Computed values

r2SCAN meta-GGA gives a (100)-oriented tetragonal WCo2Ni surface (space group I-4m2) (5.3 Å thick film) (remark: doubtful) a calculated band gap of 0.0 eV.
r²SCAN+SOC predicts that a (010)-oriented orthorhombic IrAg2Zn8 surface (space group Immm) (10.1 Å thick film) has a calculated band gap of 0.0 eV.
rev-vdW-DF2 gives the (100) surface of Pb4CdS5 (space group Immm) (6.1 Å film) a calculated band gap of 0.0 eV.
HSE06 hybrid DFT predicts that a 2D sheet of monoclinic ordered WSe0.5Te1.5 (space group P2_1/m) (2L) has a calculated band gap of 1.4 eV.